First-principles data

LiHg<sub>2</sub>AlSe<sub>4</sub> (I-4) was studied in DFT (LDA), where its calculated direct band gap equals 0.846 eV.
GaB4P5 (R3m) (-1.5% biaxial strain in the (0001) plane) was studied in GFN1-xTB (tight binding), where its calculated direct band gap equals 0.882 eV.
Within MS2, ScHOSe (P21/m) (on the lattice of LuHOSe) is found to have a calculated direct band gap of 2.296 eV.
Within DFT-HSE06, rhombohedral cesium indium bismuth iodide (Cs2InBiI6) (R3) (sheared by +2.25% between the [1-100] and [0001] axes) (remark: doubtful: the cells may differ in a second way, such as a distortion that only some of them made, so their differences needn't come from the stated change) is found to have a calculated direct band gap of 0.776 eV and a direction-averaged hole mass m<sub>h</sub> (harmonic mean) of 0.082 m_0.
Zr<sub>2</sub>Hf<sub>2</sub>PtSe<sub>10</sub> (P3m1) (uniaxial strain ε = -0.75% along [11-20]) was studied in r2SCAN+rVV10, where its calculated direct band gap equals 1.124 eV.
C<sub>2</sub>H<sub>4</sub>O<sub>2</sub>SSe (Pc) was studied in r2SCAN+D3(BJ), where its calculated direct band gap equals 3.566 eV.
Within HSE06+D3, Hf<sub>2</sub>TiSe<sub>6</sub> (R-3) is found to have a calculated direct band gap of 1.404 eV.
Within GW (G0W0 from PBE), GaAl<sub>5</sub>P<sub>4</sub>As<sub>2</sub> (Cm) (+2% (001) biaxial strain) is found to have a calculated direct band gap of 2.164 eV.